[r2SCAN meta-GGA] zinc-blende ZnS [F-43m], H migration by the interstitial mechanism, path: the lowest for long-range travel, charge +1 (remark: it may have changed its form; not checked against measurements): lowest migration barrier over all orientations under -2% biaxial strain in the (001) plane = 0.512 eV